{"formula": "Sb2Te3", "sg": "P63mc", "xc": "r²SCAN+rVV10", "formation energy [eV/atom]": -0.13, "expt.": "Sb2Te3 (rhombohedral, R-3m): formation enthalpy -0.117 eV/atom (298 K)"}
{"formula": "manganese titanium oxide Mn5TiO12", "sg": "C2/m", "xc": "HSE06 hybrid DFT", "formation energy [eV/atom]": -1.88}
{"formula": "cesium iron telluride CsFe3Te3", "sg": "P-3", "xc": "r²SCAN+rVV10", "formation energy [eV/atom]": -0.37}
{"formula": "BaCd2InSn intermetallic", "sg": "P4/nmm", "xc": "r2SCAN meta-GGA", "formation energy [eV/atom]": -0.43}
{"formula": "AgPa3N4S2", "sg": "I-4m2", "xc": "HSE06 hybrid DFT", "formation energy [eV/atom]": -1.76}
{"formula": "calcium pyrovanadate", "sg": "C2/m", "xc": "r²SCAN+U", "formation energy [eV/atom]": -2.92, "expt.": "Ca2V2O7 (P-1): formation enthalpy -3083.4 kJ/mol (298 K)"}
{"formula": "Lu3Pd7Au2 intermetallic", "sg": "P4/mmm", "xc": "r²SCAN+rVV10", "formation energy [eV/atom]": -0.95}
{"formula": "Mg3TaO2N2", "sg": "R-3m", "xc": "r2SCAN meta-GGA", "formation energy [eV/atom]": -2.13}
{"formula": "Cd3Ga2Si2As2P2S4", "sg": "P2", "xc": "r2SCAN meta-GGA", "formation energy [eV/atom]": -0.55}
{"formula": "Cs6Ta5ReOCl4F30", "sg": "P1", "xc": "r²SCAN+rVV10", "formation energy [eV/atom]": -3.23}
{"formula": "strontium copper oxide Sr3Cu2O6", "sg": "Cmmm", "xc": "HSE06+D3", "formation energy [eV/atom]": -1.84}
{"formula": "NbSi2P4", "sg": "R3m", "xc": "optB86b-vdW", "formation energy [eV/atom]": -0.34}
{"formula": "MnCu4Sn", "sg": "F-43m", "xc": "r2SCAN meta-GGA", "formation energy [eV/atom]": -0.04}
{"formula": "thallium yttrium telluride TlYTe4", "sg": "I4/mcm", "xc": "r2SCAN meta-GGA", "formation energy [eV/atom]": -0.82}
{"formula": "half-Heusler TaIrSn", "xc": "HSE06 hybrid DFT", "formation energy [eV/atom]": -0.72}
{"formula": "platinum silicide PtSi2", "sg": "Pnnm", "xc": "r2SCAN meta-GGA", "formation energy [eV/atom]": -0.42}